First-principles data

Crystal, System, Method, Closest Zn-Si separation at the solute atom [Å], Closest Zn-Mo separation at the solute atom [Å], Bader charge on the Zn solute atom [e], Site volume of the Zn solute from Voronoi tessellation [Å³]
Zn substituting for Si at the (112)[1-10] symmetric tilt grain boundary in C11b MoSi2, "most stable site, one solute atom per 0.82 nm²", r2SCAN meta-GGA, 2.24, 2.55, -0.08, 14.1